Calculated properties

LDA gives a two-dimensional structure of CdI2-type ferrous chloride (1L) an electron work function of 5.7 eV.
LDA gives a two-dimensional structure of NiSe (nickel selenide) (space group #129) (4L) an electron work function of 4.8 eV.
PBEsol predicts that the (10-10) facet of α-titanium (7.6 Å thick) has an electron work function of 3.9 eV. In the lab, Ti (P63/mmc) shows a work function of 4.17 eV (photoelectric).
PBE predicts that the (010) facet of ordered W0.5Mo0.5 (space group #65) (13.5 Å thick) has an electron work function of 4.7 eV.
LDA predicts that the (100) surface of FeVSi2 (space group P21) (9.1 Å film) (remark: doubtful) has an electron work function of 4.0 eV.
PBE predicts that the (100) facet of white tin (tin) (11.9 Å thick) has an electron work function of 4.0 eV. As measured, the (100) surface of Sn (I41/amd) has a work function of 4.4 eV ((100) face).
PBEsol gives the (010) facet of Ta2WMo2 (space group #69) (4.6 Å thick) an electron work function of 4.7 eV.
LDA gives a two-dimensional structure of SnCuO2 (space group #99) (2L) (remark: doubtful) an electron work function of 5.6 eV.